DFT results

We ran r²SCAN+U on monoclinic Ni₉O₁₃ (space group C2/m, monoclinic) and found that its largest atomic magnetic moment is 1.66 Bohr magnetons, its μ_0M is 0.00 T and its lowest energy among non-FM spin configurations, referenced to FM is -96.5 meV per magnetic atom. We ran r²SCAN+U on triclinic Li₂Mn₅O₁₀ (space group P1̄, triclinic) and found that its largest atomic magnetic moment is 4.05 Bohr magnetons, its μ_0M is 0.00 T and its lowest energy among non-FM spin configurations, referenced to FM is -1 meV per magnetic atom. We ran r2SCAN meta-GGA on orthorhombic GdInWO₆ (space group Pna2₁, orthorhombic) (remark: the magnetic order is undecided) and found that its largest atomic magnetic moment is 6.87 Bohr magnetons, its μ_0M is 0.00 T and its lowest energy among non-FM spin configurations, referenced to FM is 0.0 meV per magnetic atom. We ran r²SCAN+U on K2CuO2 (space group Immm) and found that its largest atomic magnetic moment is 0.59 Bohr magnetons, its μ_0M is 0.00 T and its lowest energy among non-FM spin configurations, referenced to FM is -5 meV per magnetic atom. We ran r2SCAN meta-GGA on V3NiB5 (space group Cmcm) (remark: the magnetic order is undecided) and found that its largest atomic magnetic moment is 0.21 Bohr magnetons, its μ_0M is 0.05 T, its modulus of the electron spin polarization P(E_F) is 9 % and its lowest energy among non-FM spin configurations, referenced to FM is 0.0 meV per magnetic atom. When orthorhombic VO₂ (space group Pbcn, orthorhombic) is calculated with r2SCAN meta-GGA, the largest atomic magnetic moment is 0.87 Bohr magnetons, the μ_0M is 0.40 T, the modulus of the electron spin polarization P(E_F) is 100 % and the lowest energy among non-FM spin configurations, referenced to FM is 24 meV per magnetic atom. We ran r2SCAN meta-GGA on rhombohedral WSi₁₂P₆ (space group R3̄, rhombohedral) and found that its largest atomic magnetic moment is 0.36 Bohr magnetons, its μ_0M is 0.01 T, its modulus of the electron spin polarization P(E_F) is 38 % and its lowest energy among non-FM spin configurations, referenced to FM is 5 meV per magnetic atom. When B2 ZrCu is calculated with r2SCAN meta-GGA, the largest atomic magnetic moment is 0.41 Bohr magnetons, the μ_0M is 0.26 T, the modulus of the electron spin polarization P(E_F) is 3 % and the lowest energy among non-FM spin configurations, referenced to FM is 13 meV per magnetic atom.